Computed values

Crystal; System; Method; Remark; Decadic logarithm of the reverse reaction rate constant, k in s⁻¹, at 250 °C
bare W(110); "reaction Hf(NMe2)4 → C8H23HfN4* + H* (by C-H scission; Hf(NMe2)4 = tetrakis(dimethylamido)hafnium) at a full inhibitor layer of 1-hexyne (bound by BuCCH → C6H9* + ½ H2; 5.4 per nm²), less one molecule per cell,, 1.48 nm² cell, gas at 10 Pa"; transition-state theory on r²SCAN+rVV10; "not checked against measurements; a product has no bond to the surface, and might desorb; with estimated vibrations"; 4.3